* NpO4Tl in P21/c, #14, temperature: 300: HSE06 highest principal lattice thermal conductivity at 300 K from the Peierls–Boltzmann equation with the HSE06 hybrid functional 1.05 W/m-K, orientation-averaged phonon thermal conductivity at 300 K excluding phonon-isotope scattering (BTE with the HSE06 hybrid functional) 0.81 W/m-K, four-phonon scattering fraction for heat-carrying phonons at 300 K (BTE, HSE06) 24.5 %, thermal-conductivity-weighted median phonon mean free path at 300 K from HSE06 BTE calculations 1.4 nm, lattice thermal conductivity along the a axis at 300 K from the Boltzmann transport equation with HSE06 0.32 W/m-K, lattice thermal conductivity κb at 300 K from HSE06 BTE calculations 1.05 W/m-K
* monoclinic CuNb2O6 in P21/c: r2SCAN+U (remark: without LO-TO splitting) highest optical phonon frequency at Γ 879 1/cm
* ScS in P63/mmc: r²SCAN relative spread of the superconducting gap over the Fermi surface (r2SCAN, with any SOC correction) 47 %, clean-limit London penetration depth (r2SCAN, with any spin-orbit correction) 77 nm, ξ_clean (r²SCAN, incl. spin-orbit coupling correction, if any) 295 nm, product λ⟨ω²⟩ of EPC constant and mean square phonon frequency in r2SCAN, with any SOC correction 278 meV², α²F-weighted log-average phonon energy from r2SCAN, including any correction for SOC 21.3 meV
* Ca4FeO5 in C2/m: r2SCAN+U density ρ 3.78 g cm⁻³, formation energy with respect to competing phases 35 meV/atom
* scandium nickel borocarbide in Cmcm, #63: r²SCAN density ρ 5.32 g cm⁻³, formation energy with respect to competing phases 121 meV/atom, cohesive energy per atom 5.97 eV per atom, density of states at the Fermi level 0.20 per eV per atom
* S6Sn3Te in C2, #5: r2SCAN+rVV10 net magnetic moment μ 0.00 Bohr magnetons per atom
* CaMg2Sb2 in P-3m1, #164: r2SCAN with the gap of HSE06, with independent particles thin-film extinction coefficient (k) at λ = 365 nm 2.40, real part of the film's complex refractive index at 365 nm 4.33
* ScTi2Co2Sb3 in Pmn21, temperature: 600, bands: hse06, doping: 21: r2SCAN's bands fitted to HSE06's (with spin-orbit coupling) bandgap of the input band structure (HSE06 with spin-orbit coupling, negative if the bands overlap) 0.29 eV